First-principles data

At the DFT-r2SCAN level, an O atom (bonded to 1 Ga and 2 Zn; 2.88 Å from the defect) at an O vacancy holding two H (charge 0; as two H on metals; the missing O was bonded to 2 Ga and 2 Zn; nearest metals Ga at 1.9 Å, Zn at 2.3 Å, Zn at 2.7 Å, Zn at 3.0 Å and Ga at 3.0 Å) in amorphous Ga-Zn-O with Ga:Zn = 1:1 (remark: not checked against measurements; a learned potential made the glass; with the core hole its sign may differ) shows an initial-state O 1s binding-energy shift (relative to its element's mean in the defect-free film) of -0.41 eV and an initial-state O 1s binding-energy shift (relative to the same atom without the defect) of -0.19 eV.
At the rev-vdW-DF2 level, the reaction Mo(NH3)Br4* → Mo(NH2)Br4* + H* on Mo/N-terminated β-Mo2N(001) (remark: this method puts whole depositions too far uphill) shows a reaction energy (each species adsorbed separately) of -0.26 eV.